compound, space group, system, functional, result
orthorhombic Y2SrTe4(110) surface, #63, d_slab = 8.3 Å, HSE12, EA 3.27 eV
trigonal PtB(11-20) surface, #164, d_slab = 6.1 Å, DFT (PBEsol), DOS within ~0.2 eV of EF 0.288 states/eV per atom